## perovskite KMgF<sub>3</sub>, (001) plane strained biaxially by +1.6%
WC results
strain energy E<sub>s</sub>: 2.597 meV atom⁻¹
mean in-plane stress σ<sub>∥</sub> (positive = tensile): 2.245 GPa

## α-Sn (Fd-3m), (001) plane strained biaxially by -1%
GFN1-xTB (tight binding) results
strain energy E<sub>s</sub>: 1.227 meV atom⁻¹
mean in-plane stress σ<sub>∥</sub> (positive = tensile): -0.590 GPa

## rocksalt ScS (Fm-3m), (111) plane strained biaxially by +1%
PET-MAD-S 1.6 (machine-learned potential) results
strain energy E<sub>s</sub>: 1.841 meV atom⁻¹
mean in-plane stress σ<sub>∥</sub> (positive = tensile): 1.607 GPa

## BN (F-43m), uniaxially strained by +3.6% along [001]
non-SCC DFTB (tight binding) results
strain energy E<sub>s</sub>: 15.38 meV atom⁻¹
uniaxial stress σ (positive in tension): 21.25 GPa

## 2H-SiGe, (0001) plane strained biaxially by +1.2%
GGA-PBE results
strain energy E<sub>s</sub>: 3.665 meV atom⁻¹
mean in-plane stress σ<sub>∥</sub> (positive = tensile): 2.165 GPa

## InP, (111) plane strained biaxially by -1.5%
Vashishta (force field) results
strain energy E<sub>s</sub>: 4.837 meV atom⁻¹
mean in-plane stress σ<sub>∥</sub> (positive = tensile): -2.083 GPa

## ScAlN<sub>2</sub> (P-4m2), (100) plane strained biaxially by -0.75%
PET-OMat-S (machine-learned potential) results
strain energy E<sub>s</sub>: 1.356 meV atom⁻¹
mean in-plane stress σ<sub>∥</sub> (positive = tensile): -2.343 GPa

## AlSb, +3% biaxial strain in (110), no Poisson relaxation
GGA-PBE results
strain energy E<sub>s</sub>: 19.05 meV atom⁻¹
mean in-plane stress σ<sub>∥</sub> (positive = tensile): 3.170 GPa

## delafossite CuGaO2 (R-3m), +1.2% biaxial strain in the (0001) plane
PET-OMat-S (machine-learned potential) results
strain energy E<sub>s</sub>: 2.470 meV atom⁻¹
mean in-plane stress σ<sub>∥</sub> (positive = tensile): 2.837 GPa

## CaMg<sub>2</sub>N<sub>2</sub> (P-3m1), -2.4% biaxial strain in (0001), no Poisson relaxation
LDA results
strain energy E<sub>s</sub>: 15.59 meV atom⁻¹
mean in-plane stress σ<sub>∥</sub> (positive = tensile): -8.575 GPa

## delafossite CuAlO<sub>2</sub> (R-3m), -3% biaxial strain in (0001), no Poisson relaxation
PET-OMat-S (machine-learned potential) results
strain energy E<sub>s</sub>: 22.78 meV atom⁻¹
mean in-plane stress σ<sub>∥</sub> (positive = tensile): -12.67 GPa

## GeSi3 (P-4m2), +3.6% biaxial strain in the (110) plane
MS2 results
strain energy E<sub>s</sub>: 27.72 meV atom⁻¹
mean in-plane stress σ<sub>∥</sub> (positive = tensile): 5.731 GPa